Simulation summary

Q: What does HSE06 on a learned potential's paths give for Sc migration by the interstitial mechanism in Sc2Te3 in Fddd (charge: 3, path: the easiest)?
A: The migration barrier is 1.91 eV.

Q: What does r2SCAN give for a (111)-oriented tetragonal CoGa3 surface in P42/mnm, #136 (outermost layer Ga, subsurface 2 Ga)?
A: The work function is 4.4 eV.

Task: estimate the DD-RSH-CAM result for a C(F) center in trigonal Sc2CF2 in P-3m1, #164.
Answer: transition level ε(3+/2+) measured from the VBM 1.13 eV, transition level ε(3+/2+) measured down from the CBM 1.07 eV, transition level ε(2+/+) measured from the VBM 1.22 eV and transition level ε(2+/+) measured down from the CBM 0.99 eV

Task: estimate the r2SCAN result for a (0001)-oriented trigonal Ba3Si6O12N2 surface in P-3, #147 (outermost layer a half layer of Ba, subsurface Ba and 3 O, from the bulk band edges).
Answer: CBM depth below vacuum -0.8 eV